Calculated properties

Mg₄SSe₂Te (R3m, #160) by DFT (PBEsol) → harmonic mean of the directional hole effective masses 0.468 m0, VRH shear modulus G 14.35 GPa, Hill-averaged Young's modulus 38.97 GPa, single-crystal elastic constant C11 69.77 GPa, single-crystal elastic constant C12 35.27 GPa
Pb4Cd2Se3Te3 (Cm) by DFT (r2SCAN) → harmonic mean of the directional hole effective masses 0.218 m0
KSePTe (Cc) by DFT (PBEsol) → harmonic mean of the directional hole effective masses 1.024 m0, VRH shear modulus G 3.11 GPa, Hill-averaged Young's modulus 8.53 GPa, highest Γ-point phonon frequency of the simulation cell 370.1 cm-1, Poisson's ratio (Voigt–Reuss–Hill average) 0.371, longitudinal wave speed c_L in a polycrystal 2.172 km/s
MgGeN₂ (magnesium germanium nitride) (R3m, #160) by MGGAC (remark: doubtful) → harmonic mean of the directional hole effective masses 0.683 m0
AuGaSe₂O₈ (C2/m, #12) by HSE12s (remark: doubtful) → harmonic mean of the directional hole effective masses 5.421 m0
SbAsS₃ (Pmn2₁, #31) by rVV10 → harmonic mean of the directional hole effective masses 2.283 m0
LaYO4 (P1) by MS0 → harmonic mean of the directional hole effective masses 1.433 m0, mixing energy relative to LaO₂ and YO₂ in the Amm2 structure 11.99 meV per atom
SnSi₄O₉ (C2, #5) by DFT (PBEsol) → harmonic mean of the directional hole effective masses 2.831 m0, VRH shear modulus G 65.24 GPa, Hill-averaged Young's modulus 166.8 GPa, Poisson's ratio (Voigt–Reuss–Hill average) 0.278, longitudinal wave speed c_L in a polycrystal 7.284 km/s